DFT results

Formula	Theory	Energy relative to the R3m structure [meV/atom]
moissanite-6H (carborundum)	SevenNet-l3i5 (machine-learned potential)	-0.75